| crystal | case | method | remark | result |
|---|---|---|---|---|
| Si-C bond breaking in the Si(OH)$_{2}$F-CH$_{2}$SiH$_{3}$ model cluster for SiC or SiCO (etch species: HF$_{2}$⁻, solvent: water) | 3 further explicit waters, etchant at 1 mol/L, associative path | ωB97M-V/SMD//B3LYP-D4 | this method missed its lab check | electronic energy change on forming the reactant complex from the isolated reactants -54.9 kJ mol⁻¹; electronic energy of the first transition state (Si–F bond formation with hydrogen transfer) with respect to the isolated reactants 5.1 kJ mol⁻¹; electronic energy of the intermediate (IM, adduct) relative to the separated-reactant asymptote -46.6 kJ mol⁻¹; electronic energy of TS2 (Si-C bond cleavage and H transfer) relative to the separated reactants 78.8 kJ mol⁻¹; electronic energy of the post-reaction complex with respect to the separated reactants -162.5 kJ mol⁻¹ |
| aqueous oxidation of the Si-Si bond of Si(BH3⁻)(SiH3)(OH)-SiH3 (a cluster model of silicon with boron) by HO2⁻ | 3 further explicit waters, etchant at 1 mol/L, multistep oxidation | ωB97M-V/SMD//B3LYP-D4 | this method missed its lab check; continuum solvation is poor at so high a charge | electronic energy change on forming the reactant complex from the isolated reactants -44.7 kJ mol⁻¹; relative electronic energy of TS1 (Si–O bond forming, separated reactants = 0) -28.3 kJ mol⁻¹; electronic energy of the intermediate relative to the separated reactants (with the bond whole) -31.6 kJ/mol; electronic energy of the second transition state relative to the separated reactants (Si-O forms, Si-Si breaks and O-O breaks) 0.6 kJ/mol; electronic energy of the post-reaction complex with respect to the separated reactants -567.2 kJ mol⁻¹ |
| the aqueous cleavage of the Si-O bond of Si(CH3)2(OH)-OSi(OH)3 (a cluster model of a low-k organosilicate) by OH⁻ | 3 further explicit waters, etchant at 1 mol/L, associative path | ωB97M-V/SMD//B3LYP-D4 | this method missed its lab check | electronic energy change on forming the reactant complex from the isolated reactants -102.0 kJ mol⁻¹; relative electronic energy of TS1 (Si–O bond forming, separated reactants = 0) -31.2 kJ mol⁻¹; electronic energy of the intermediate (IM, adduct) relative to the separated-reactant asymptote -47.8 kJ mol⁻¹; electronic energy of TS2 (Si-O bond cleavage) relative to the separated reactants -34.7 kJ mol⁻¹; electronic energy of the post-reaction complex with respect to the separated reactants -86.9 kJ mol⁻¹ |
| the aqueous cleavage of the Si-O bond of Si(OH)-O at a corner of the cube Si8O12, whose other corners bear H (a cluster model of SiO2) by HF with H3O⁺ | 3 further explicit waters, etchant at 1 mol/L, its parts already together, associative path | ωB97M-V/SMD//B3LYP-D4 | this method missed its lab check | electronic energy change on forming the reactant complex from the isolated reactants -35.5 kJ mol⁻¹; electronic energy of the first transition state (Si–F bond formation with hydrogen transfer) with respect to the isolated reactants 25.8 kJ mol⁻¹; electronic energy of INT1 (adduct) relative to the isolated reactants -64.1 kJ mol⁻¹; relative electronic energy of TS2 (H transfer, separated reactants as zero) -45.8 kJ mol⁻¹; electronic energy of the adduct intermediate IM2 with respect to the separated reactants -45.1 kJ mol⁻¹; E$_{el}$(TS3, Si–O breaking and H transfer) − E$_{el}$(separated reactants) -8.9 kJ mol⁻¹ |
| the aqueous cleavage of the Si-N bond of Si(OH)2-NH in the ring Si(OH)2NH(SiH2NH) (a cluster model of silicon nitride) by acid hydrolysis with H3O⁺ | 3 further explicit waters, etchant at 1 mol/L, associative path | ωB97M-V/SMD//B3LYP-D4 | this method missed its lab check | electronic energy change on forming the reactant complex from the isolated reactants -71.5 kJ mol⁻¹; relative electronic energy of TS1 (Si–O bond forming, separated reactants = 0) -58.1 kJ mol⁻¹; electronic energy of INT1 (adduct) relative to the isolated reactants -104.1 kJ mol⁻¹; electronic energy of the adduct intermediate IM2 with respect to the separated reactants -110.7 kJ mol⁻¹; electronic energy of TS2 (Si-N bond cleavage and H transfer) relative to the separated reactants -101.9 kJ mol⁻¹; electronic energy of the post-reaction complex with respect to the separated reactants -190.7 kJ mol⁻¹ |
| aqueous-phase Ge–H bond breaking by the HF$_{2}$⁻ ion in GeH(GeH$_{3}$)$_{2}$-H (a molecular model of germanium) | 6 further explicit waters, etchant at 1 mol/L, direct path with no adduct | ωB97M-V/SMD//B3LYP-D4 | this method missed its lab check | electronic energy change on forming the reactant complex from the isolated reactants -18.1 kJ mol⁻¹; electronic energy of the transition state relative to the separated reactants (Ge-F forms, Ge-H breaks and H transfer) 91.8 kJ/mol; electronic energy of the post-reaction complex with respect to the separated reactants -6.6 kJ mol⁻¹ |
| Ge–O bond cleavage in Ge(OH)$_{3}$-OSi(OH)$_{3}$ (a cluster model of SiGe oxide) by H$_{3}$PO$_{4}$ in aqueous solution | 3 further explicit waters, etchant at 1 mol/L, associative path | ωB97M-V/SMD//B3LYP-D4 | this method missed its lab check | electronic energy change on forming the reactant complex from the isolated reactants -76.0 kJ mol⁻¹; relative electronic energy of TS1 (Ge–O bond forming, separated reactants = 0) -56.2 kJ mol⁻¹; electronic energy of INT1 (adduct) relative to the isolated reactants -62.5 kJ mol⁻¹; relative electronic energy of TS2 (H transfer, separated reactants as zero) -30.1 kJ mol⁻¹; electronic energy of the adduct intermediate IM2 with respect to the separated reactants -46.5 kJ mol⁻¹; relative electronic energy of TS3 (Ge-O scission, separated reactants set to zero) -44.2 kJ mol⁻¹ |
| the aqueous cleavage of the B-O bond of B(OH)2-OSi(OH)3 (a cluster model of borosilicate glass) by water (helped by acetic acid) | 3 further explicit waters, etchant at 1 mol/L, associative path | ωB97M-V/SMD//B3LYP-D4 | this method missed its lab check | electronic energy change on forming the reactant complex from the isolated reactants -64.2 kJ mol⁻¹; relative electronic energy of TS1 (B–O bond forming, separated reactants = 0) -28.0 kJ mol⁻¹; electronic energy of INT1 (adduct) relative to the isolated reactants -44.4 kJ mol⁻¹; electronic energy of the second transition state (2 hydrogen transfers) with respect to the isolated reactants -8.9 kJ mol⁻¹; electronic energy of the adduct intermediate IM2 with respect to the separated reactants -21.7 kJ mol⁻¹; relative electronic energy of TS3 (B-O scission, separated reactants set to zero) -21.8 kJ mol⁻¹ |
| cleavage of the Si–O bond in Si(CH$_{3}$)$_{3}$-OSi(OH)$_{3}$ (a model cluster for a silylated oxide or low-k dielectric) by aqueous NH$_{2}$O⁻ | 3 further explicit waters, etchant at 1 mol/L, associative path | ωB97M-V/SMD//B3LYP-D4 | this method missed its lab check | electronic energy change on forming the reactant complex from the isolated reactants -97.9 kJ mol⁻¹; relative electronic energy of TS1 (Si–O bond forming, separated reactants = 0) 5.1 kJ mol⁻¹; electronic energy of the intermediate (IM, adduct) relative to the separated-reactant asymptote -21.7 kJ mol⁻¹; electronic energy of TS2 (Si-O bond cleavage) relative to the separated reactants -12.7 kJ mol⁻¹; electronic energy of the post-reaction complex with respect to the separated reactants -61.0 kJ mol⁻¹ |
| aqueous cleavage of the Si-O bond of Si(CH2Cl)(OH)2-OSiH3 (a cluster model of a low-k film or a silane's monolayer) by F⁻ | 3 further explicit waters, etchant at 1 mol/L, associative path | ωB97M-V/SMD//B3LYP-D4 | this method missed its lab check | electronic energy change on forming the reactant complex from the isolated reactants -62.6 kJ mol⁻¹; relative electronic energy of TS1 (Si–F bond forming, separated reactants = 0) -42.2 kJ mol⁻¹; electronic energy of the intermediate (IM, adduct) relative to the separated-reactant asymptote -51.9 kJ mol⁻¹; electronic energy of TS2 (Si-O bond cleavage) relative to the separated reactants -18.9 kJ mol⁻¹; electronic energy of the post-reaction complex with respect to the separated reactants -39.5 kJ mol⁻¹ |
| cleavage of the Si–Si bond in the Si cluster model Si(SiH$_{3}$)$_{2}$(OH)-SiH$_{3}$ by aqueous F⁻ | 6 further explicit waters, etchant at 1 mol/L, associative path | ωB97M-V/SMD//B3LYP-D4 | this method missed its lab check | electronic energy change on forming the reactant complex from the isolated reactants -47.7 kJ mol⁻¹; relative electronic energy of TS1 (Si–F bond forming, separated reactants = 0) -25.1 kJ mol⁻¹; electronic energy of INT1 (adduct) relative to the isolated reactants -37.4 kJ mol⁻¹; electronic energy of the second intermediate (bond cleaved, new group on the central atom) relative to the separated reactants -0.9 kJ mol⁻¹; electronic energy of TS3 (H transfer) relative to the separated reactants 2.8 kJ mol⁻¹; electronic energy of the post-reaction complex with respect to the separated reactants -113.1 kJ mol⁻¹ |
| cleavage of the Si–Si bond in the Si cluster model Si(SiH$_{3}$)$_{2}$(OH)-SiH$_{3}$ by aqueous HF$_{2}$⁻ | 4 further explicit waters, etchant at 1 mol/L, associative path | ωB97M-V/SMD//B3LYP-D4 | this method missed its lab check | electronic energy change on forming the reactant complex from the isolated reactants -40.7 kJ mol⁻¹; electronic energy of the first transition structure (Si–F formation accompanied by 2 H transfers) measured from the reactants at infinite separation -3.7 kJ mol⁻¹; electronic energy of INT1 (adduct) relative to the isolated reactants -16.7 kJ mol⁻¹; electronic energy of the second intermediate (bond cleaved, new group on the central atom) relative to the separated reactants 12.2 kJ mol⁻¹; TS3 electronic energy relative to the sum of the isolated reactant energies (2-fold H transfer) 22.9 kJ mol⁻¹; electronic energy of the post-reaction complex with respect to the separated reactants -149.3 kJ mol⁻¹ |
| aqueous cleavage of the Si-O bond of Si(OH)3-OAl(OH)3⁻ (a cluster model of a silicate of Al) by HF2⁻ | 3 further explicit waters, etchant at 1 mol/L, associative path | ωB97M-V/SMD//B3LYP-D4 | this method missed its lab check; continuum solvation is poor at so high a charge; includes the metal's uptake of water; the metal may hold too few waters; forms with a further bridge, which can be much lower, were left out | electronic energy change on forming the reactant complex from the isolated reactants -83.6 kJ mol⁻¹; relative electronic energy of TS1 (Si–F bond forming, separated reactants = 0) -25.1 kJ mol⁻¹; electronic energy of INT1 (adduct) relative to the isolated reactants -32.8 kJ mol⁻¹; electronic energy of the second transition state (2 hydrogen transfers) with respect to the isolated reactants -15.0 kJ mol⁻¹; electronic energy of the adduct intermediate IM2 with respect to the separated reactants -55.1 kJ mol⁻¹; relative electronic energy of TS3 (Si-O scission, separated reactants set to zero) -46.4 kJ mol⁻¹ |
| oxidation of the Si-Si bond in the SiGe cluster model Si(GeH$_{3}$)(SiH$_{3}$)(OH)-SiH$_{3}$ by aqueous H$_{2}$O$_{2}$ | 3 further explicit waters, etchant at 1 mol/L, multistep oxidation | ωB97M-V/SMD//B3LYP-D4 | this method missed its lab check | electronic energy change on forming the reactant complex from the isolated reactants -37.0 kJ mol⁻¹; electronic energy of the first transition state (Si–O bond formation with hydrogen transfer) with respect to the isolated reactants 22.4 kJ mol⁻¹; electronic energy of the intermediate (IM, adduct) relative to the separated-reactant asymptote 19.6 kJ mol⁻¹; electronic energy of the second transition state relative to the separated reactants (Si-O forms, Si-Si breaks, O-O breaks and 2 H transfers) 45.0 kJ/mol; electronic energy of the post-reaction complex with respect to the separated reactants -560.1 kJ mol⁻¹ |
| Si–O bond scission in Si(OH)$_{2}$F-OSiH$_{3}$, a molecular model of SiO$_{2}$, via acidic hydrolysis with H$_{3}$O⁺ in water | 6 further explicit waters, etchant at 1 mol/L, associative path | ωB97M-V/SMD//B3LYP-D4 | this method missed its lab check; probably too high, as the hydronium must stay beside the bond | electronic energy change on forming the reactant complex from the isolated reactants -49.2 kJ mol⁻¹; relative electronic energy of TS1 (Si–O bond forming, separated reactants = 0) -24.6 kJ mol⁻¹; electronic energy of INT1 (adduct) relative to the isolated reactants -37.6 kJ mol⁻¹; relative electronic energy of TS2 (H transfer, separated reactants as zero) -18.4 kJ mol⁻¹; electronic energy of the adduct intermediate IM2 with respect to the separated reactants -18.3 kJ mol⁻¹; TS3 electronic energy relative to the sum of the isolated reactant energies (2-fold H transfer) -10.2 kJ mol⁻¹ |
| the aqueous cleavage of the Si-N bond of SiH3-NHSiH3 (a cluster model of hydrogen-rich nitride or polysilazane) by HF | 3 further explicit waters, etchant at 1 mol/L, associative path | ωB97M-V/SMD//B3LYP-D4 | this method missed its lab check | electronic energy change on forming the reactant complex from the isolated reactants -17.2 kJ mol⁻¹; relative electronic energy of TS1 (Si–F bond forming, separated reactants = 0) 3.2 kJ mol⁻¹; electronic energy of the intermediate (IM, adduct) relative to the separated-reactant asymptote -73.8 kJ mol⁻¹; electronic energy of TS2 (Si-N bond cleavage) relative to the separated reactants -51.0 kJ mol⁻¹; electronic energy of the post-reaction complex with respect to the separated reactants -69.8 kJ mol⁻¹ |
| H$_{2}$PO$_{4}$⁻-assisted Si–O hydrolysis step in the aqueous etching of SiO$_{2}$ (modeled by the Si(OH)$_{3}$-OSiH$_{3}$ cluster) | 3 further explicit waters, etchant at 1 mol/L, associative path | ωB97M-V/SMD//B3LYP-D4 | this method missed its lab check | electronic energy change on forming the reactant complex from the isolated reactants -53.4 kJ mol⁻¹; relative electronic energy of TS1 (Si–O bond forming, separated reactants = 0) -19.5 kJ mol⁻¹; electronic energy of INT1 (adduct) relative to the isolated reactants -22.0 kJ mol⁻¹; relative electronic energy of TS2 (H transfer, separated reactants as zero) -9.9 kJ mol⁻¹; electronic energy of the adduct intermediate IM2 with respect to the separated reactants -17.6 kJ mol⁻¹; E$_{el}$(TS3, Si–O breaking and H transfer) − E$_{el}$(separated reactants) 9.7 kJ mol⁻¹ |
| the aqueous cleavage of the Si-N bond of Si(OSiH3)3-NHSiH3 (a cluster model of silicon oxynitride) by HF | 3 further explicit waters, etchant at 1 mol/L, associative path | ωB97M-V/SMD//B3LYP-D4 | this method missed its lab check | electronic energy change on forming the reactant complex from the isolated reactants -28.5 kJ mol⁻¹; electronic energy of the first transition state (Si–F bond formation with hydrogen transfer) with respect to the isolated reactants -12.0 kJ mol⁻¹; electronic energy of INT1 (adduct) relative to the isolated reactants -30.9 kJ mol⁻¹; relative electronic energy of TS2 (H transfer, separated reactants as zero) -21.6 kJ mol⁻¹; electronic energy of the adduct intermediate IM2 with respect to the separated reactants -71.4 kJ mol⁻¹; relative electronic energy of TS3 (Si-N scission, separated reactants set to zero) -49.1 kJ mol⁻¹ |
| the aqueous oxidation of the Ge-Si bond of GeH2(OH)-SiH3 (a cluster model of SiGe) by peracetic acid | 3 further explicit waters, etchant at 1 mol/L, multistep oxidation | ωB97M-V/SMD//B3LYP-D4 | this method missed its lab check | electronic energy change on forming the reactant complex from the isolated reactants -34.8 kJ mol⁻¹; relative electronic energy of TS1 (Si–O bond forming, separated reactants = 0) 17.0 kJ mol⁻¹; electronic energy of the intermediate relative to the separated reactants (with the bond whole) 1.5 kJ/mol; electronic energy of the second transition state relative to the separated reactants (Ge-O forms, Ge-Si breaks, O-O breaks and 2 H transfers) 23.8 kJ/mol; electronic energy of the post-reaction complex with respect to the separated reactants -499.9 kJ mol⁻¹ |
| breaking of the B–F bond in aqueous [B(OH)F$_{2}$-F]⁻ by the OH⁻ ion | 3 further explicit waters, etchant at 1 mol/L, dissociative path | ωB97M-V/SMD//B3LYP-D4 | this method missed its lab check; continuum solvation is poor at so high a charge | electronic energy change on forming the reactant complex from the isolated reactants -31.1 kJ mol⁻¹; electronic energy of the first transition state relative to the separated reactants (B-F breaks) 17.1 kJ/mol; electronic energy of the intermediate relative to the separated reactants (with the bond broken and nothing in its place) 0.4 kJ/mol; ΔE‡_elec (separated reactants → TS2, B–O bond formation) 14.9 kJ mol⁻¹; electronic energy of the post-reaction complex with respect to the separated reactants -74.4 kJ mol⁻¹ |
| Si–N bond cleavage in Si(NH$_{2}$)$_{3}$-NHCH$_{3}$ (a cluster model of SiCN) by HF in aqueous solution | 3 further explicit waters, etchant at 1 mol/L, associative path | ωB97M-V/SMD//B3LYP-D4 | this method missed its lab check | electronic energy change on forming the reactant complex from the isolated reactants -73.3 kJ mol⁻¹; relative electronic energy of TS1 (Si–F bond forming, separated reactants = 0) -64.2 kJ mol⁻¹; electronic energy of the intermediate (IM, adduct) relative to the separated-reactant asymptote -127.1 kJ mol⁻¹; electronic energy of TS2 (Si-N bond cleavage) relative to the separated reactants -96.2 kJ mol⁻¹; electronic energy of the post-reaction complex with respect to the separated reactants -170.7 kJ mol⁻¹ |
| oxidation of the Ge–Si bond in the SiGe cluster model GeH(SiH$_{3}$)F-SiH$_{3}$ by H$_{2}$O$_{2}$ in aqueous solution | 3 further explicit waters, etchant at 1 mol/L, multistep oxidation | ωB97M-V/SMD//B3LYP-D4 | this method missed its lab check | electronic energy change on forming the reactant complex from the isolated reactants -33.6 kJ mol⁻¹; electronic energy of the first transition structure (Si–O formation accompanied by 2 H transfers) measured from the reactants at infinite separation 27.1 kJ mol⁻¹; electronic energy of the first intermediate relative to the separated reactants (with the bond whole) 24.4 kJ/mol; electronic energy of the second intermediate relative to the separated reactants (with the bond broken and nothing in its place) 14.8 kJ/mol; electronic energy of the third transition state relative to the separated reactants (Ge-O forms, O-O breaks and 2 H transfers) 44.0 kJ/mol; electronic energy of the post-reaction complex with respect to the separated reactants -484.8 kJ mol⁻¹ |
| the aqueous oxidation of the Si-Si bond of SiH2(SiH3)-SiH3 (a cluster model of silicon) by H2O2 with NH3 | 3 further explicit waters, etchant at 1 mol/L, its parts already together, multistep oxidation | ωB97M-V/SMD//B3LYP-D4 | this method missed its lab check | electronic energy change on forming the reactant complex from the isolated reactants -23.7 kJ mol⁻¹; electronic energy of the first transition state (Si–O bond formation with hydrogen transfer) with respect to the isolated reactants 0.2 kJ mol⁻¹; electronic energy of the intermediate (IM, adduct) relative to the separated-reactant asymptote -6.8 kJ mol⁻¹; electronic energy of the second transition state relative to the separated reactants (Si-O forms, Si-Si breaks and O-O breaks) 27.4 kJ/mol; electronic energy of the post-reaction complex with respect to the separated reactants -528.2 kJ mol⁻¹ |
| the aqueous cleavage of the Si-Si bond of Si(OH)-Si across the dimer of a nine-atom cage cut from Si(100) and capped with H (a cluster model of silicon) by water | 3 further explicit waters, in pure water, direct path with no adduct | ωB97M-V/SMD//B3LYP-D4 | this method missed its lab check | electronic energy change on forming the reactant complex from the isolated reactants -36.1 kJ mol⁻¹; electronic energy of the first transition state relative to the separated reactants (Si-O forms, Si-Si breaks and H transfer) 33.9 kJ/mol; relative electronic energy of the bond-cleaved intermediate with a new group on the central atom (separated reactants as zero) 10.3 kJ mol⁻¹; electronic energy of the second transition state (2 hydrogen transfers) with respect to the isolated reactants 31.5 kJ mol⁻¹; electronic energy of the post-reaction complex with respect to the separated reactants -117.3 kJ mol⁻¹ |